Calculated properties

Calculations on a neutral Ti interstitial (Ti_{i}) in HfZrTi2O8 in Pm (24 atoms per supercell) with GGA-PBE (remark: doubtful: the moment doesn't fit the electron count, so bands are partly filled on this k-mesh) yield a net μ_spin per cell of 1.778 μB and a maximum atom-resolved spin moment of 0.882 μB.
Calculations on a neutral Cd vacancy (site 2 of 2) in MgCd2ZnO4 in Pm (32-atom cell) with vdW-DF-C09 yield a net μ_spin per cell of 1.974 μB and a maximum atom-resolved spin moment of 0.281 μB.
With WC, we obtain for vanadium replacing Cd in MgCdTe2 in R3m (substituted fraction x = 1/7) (remark: doubtful) a net μ_spin per cell of 3 μB and a maximum atom-resolved spin moment of 2.729 μB.
Calculations on vanadium replacing Ti in HfTiO4 in P-42_1m (substituted fraction x = 1/4) with LDA yield a net μ_spin per cell of 1 μB and a maximum atom-resolved spin moment of 0.828 μB.
Calculations on neutral antisite In on the Te sublattice (In_{Te}) (next to 3 Ga) in InGa3Te2Se2 in P3m1 (32 atoms per supercell) with PBE+D3(BJ) (remark: doubtful) yield a net μ_spin per cell of 0.333 μB and a maximum atom-resolved spin moment of 0.035 μB.
With r2SCAN+rVV10, we obtain for Bi replacing Te (Bi_{Te}) (site 2 of 4) in WMo3Se4Te4 in P3m1 (substituted fraction x = 1/12) (remark: doubtful: the moment doesn't fit the electron count, so bands are partly filled on this k-mesh) a net μ_spin per cell of 0.749 μB and a maximum atom-resolved spin moment of 0.119 μB.
Calculations on a neutral P vacancy (site 1 of 2) in B3P2Sb in P3m1 (24-atom cell) with LDA yield a net μ_spin per cell of 1 μB and a maximum atom-resolved spin moment of 0.124 μB.
Calculations on neutral antisite In on the As sublattice (In_{As}) in In6P3As2Sb in P-4m2 (24 atoms per supercell) with GGA-PBEsol (remark: doubtful) yield a net μ_spin per cell of 0.294 μB and a maximum atom-resolved spin moment of 0.042 μB.
With GGA-PBE, we obtain for neutral antisite Na on the La sublattice (Na_{La}) in NaLaZr2O6 in Imm2 (40 atoms per supercell) a net μ_spin per cell of 1.951 μB and a maximum atom-resolved spin moment of 0.305 μB.
With GGA-PBE, we obtain for N replacing Ge (N_{Ge}) in SiGe in P-6m2 (doped at 1 in 18, biaxially strained by +0.8% in the (0001) plane) (remark: doubtful) a net μ_spin per cell of 0.408 μB and a maximum atom-resolved spin moment of 0.097 μB.
With GGA-PBEsol, we obtain for a neutral Mn-on-Mg antisite (site 1 of 2) in Mg3Mn2O5 in C2/m (30-atom cell) (remark: not the ground state; doubtful: the moment doesn't fit the electron count, so bands are partly filled on this k-mesh) a net μ_spin per cell of 34.43 μB and a maximum atom-resolved spin moment of 4.380 μB.
Calculations on Br substituting for Te (site 1 of 6) in a sheet of BiSb3Te6 (1 in 12) with GGA-PBE (remark: doubtful) yield a net μ_spin per cell of 0.288 μB and a maximum atom-resolved spin moment of 0.018 μB.